CoRu3 [P63/mmc] was studied in DFT (r2SCAN), where its partial DOS of Co 3d states at E_F per eV and Co atom equals 0.95 and its partial DOS of Ru 4d states at E_F per eV and Ru atom equals 0.93.
Within r2SCAN+rVV10, Ni2CrTe3 [P21/m] is found to have a partial DOS of Ni 3d states at E_F per eV and Ni atom of 0.52, a partial DOS of Cr 3d states at E_F per eV and Cr atom of 0.38, a partial DOS of Te 5s states at E_F per eV and Te atom of 0.008 and a partial DOS of Te 5p states at E_F per eV and Te atom of 0.31.
Within DFT (r2SCAN), Mg2Ni5P3 (magnesium nickel phosphide) [Cmc21, #36] is found to have a partial DOS of Ni 3d states at E_F per eV and Ni atom of 0.62 and a partial DOS of P 3p states at E_F per eV and P atom of 0.43.
CsRh2O4 [Pmmn] was studied in DFT (r2SCAN), where its partial DOS of Rh 4d states at E_F per eV and Rh atom equals 1.15 and its partial DOS of O 2p states at E_F per eV and O atom equals 0.36.